DFT results

rhombohedral cadmium metastannate (CdSnO₃) (space group R3c) by PBEsol → bulk elastic modulus 164 GPa; vs lab value: CdSnO3 (phase not stated): bulk modulus 185 GPa
V2CoNi2Si4 (space group P3m1) by MACE-MPA-0 (machine-learned potential) → bulk elastic modulus 152 GPa
rhombohedral Ta₂Mo₃ (space group R3̄m) by EAM (force field) → bulk elastic modulus 231 GPa
orthorhombic MnFe₃Co₂Ni₄ (space group Pmm2) by r2SCAN (remark: doubtful) → bulk elastic modulus 182 GPa
triclinic ordered Ru₂Ta₁.₅Nb₀.₅C₃ (space group P1) by PET-OMat-S (machine-learned potential) → bulk elastic modulus 188 GPa
Mn2IrN (space group P-6m2) by PBEsol → bulk elastic modulus 366 GPa
monoclinic Fe₃RuP₄ (space group C2) by r2SCAN → bulk elastic modulus 212 GPa
tetragonal Pb₃SnS₂Se₂ (space group P4/mmm) by PET-OMat-S (machine-learned potential) → bulk elastic modulus 49 GPa
tetragonal Sr₂Ca₃Bi₂O₂ (space group P4̄m2) by r2SCAN → bulk elastic modulus 51 GPa
rhombohedral BaPdAg₂Ga₄ (space group R3̄m) by PBEsol → bulk elastic modulus 66 GPa
RhNi4Cu4 (space group I4/mmm) by PET-OMat-S (machine-learned potential) → bulk elastic modulus 175 GPa
monoclinic Sb₂TeSe₂ (space group C2/m) by PET-OMat-S+D3(BJ) (machine-learned potential) → bulk elastic modulus 35 GPa